{"compound": "orthorhombic strontium gold tin sulfide SrAu2SnS4", "space_group": "C222_1, orthorhombic", "method": "r²SCAN", "ρ_calc [g/cm^3]": 6.13, "energy relative to competing phases [meV per atom]": 18, "E_coh per atom [eV/atom]": 3.80}
{"compound": "hexagonal hafnium nickel antimonide Hf5NiSb3", "space_group": "P6_3/mcm, hexagonal", "method": "r²SCAN", "ρ_calc [g/cm^3]": 12.17, "energy relative to competing phases [meV per atom]": 11, "E_coh per atom [eV/atom]": 5.48, "density of states at the Fermi level [per eV per atom]": 0.60}
{"compound": "monoclinic calcium gold carbide Ca2AuC8", "space_group": "C2/m, monoclinic", "method": "r²SCAN", "ρ_calc [g/cm^3]": 3.97, "energy relative to competing phases [meV per atom]": 62, "E_coh per atom [eV/atom]": 6.38, "density of states at the Fermi level [per eV per atom]": 0.30}
{"compound": "rhombohedral intermetallic LuHf2Re6", "space_group": "R-3m, rhombohedral", "method": "r²SCAN", "ρ_calc [g/cm^3]": 17.51, "energy relative to competing phases [meV per atom]": 20, "E_coh per atom [eV/atom]": 7.31, "density of states at the Fermi level [per eV per atom]": 0.85}
{"compound": "rhombohedral rubidium rhodium iodide Rb3Rh2I9", "space_group": "R3m, rhombohedral", "method": "vdW-DF-cx", "ρ_calc [g/cm^3]": 5.10, "energy relative to competing phases [meV per atom]": 32}
{"compound": "orthorhombic Cs2RbAl2AsSe3", "space_group": "Pmn2_1, orthorhombic", "method": "r²SCAN+rVV10", "ρ_calc [g/cm^3]": 3.91, "energy relative to competing phases [meV per atom]": 154, "E_coh per atom [eV/atom]": 3.42}
{"compound": "Be2SiC2", "space_group": "P42/nmc", "method": "r²SCAN", "ρ_calc [g/cm^3]": 2.84, "energy relative to competing phases [meV per atom]": 187, "E_coh per atom [eV/atom]": 5.61}
{"compound": "trigonal potassium indium vanadium nitride KIn2VN4", "space_group": "P3_121, trigonal", "method": "r²SCAN", "ρ_calc [g/cm^3]": 5.23, "energy relative to competing phases [meV per atom]": 123, "E_coh per atom [eV/atom]": 4.09}
{"compound": "Fe2Co2BAs2", "space_group": "I4/m", "method": "r²SCAN", "ρ_calc [g/cm^3]": 7.80, "E_coh per atom [eV/atom]": 4.44, "density of states at the Fermi level [per eV per atom]": 0.616}
{"compound": "orthorhombic copper vanadium oxide Cu3VO4", "space_group": "C222, orthorhombic", "method": "r²SCAN+U", "ρ_calc [g/cm^3]": 4.57, "energy relative to competing phases [meV per atom]": 70}
{"compound": "hexagonal Ti3W2Si3O", "space_group": "P6_3/mcm, hexagonal", "method": "r²SCAN", "ρ_calc [g/cm^3]": 8.42, "energy relative to competing phases [meV per atom]": -3, "E_coh per atom [eV/atom]": 6.28, "density of states at the Fermi level [per eV per atom]": 0.42}
{"compound": "monoclinic In2Ge2O7", "method": "r²SCAN+rVV10", "ρ_calc [g/cm^3]": 5.71, "energy relative to competing phases [meV per atom]": 33, "E_coh per atom [eV/atom]": 4.92}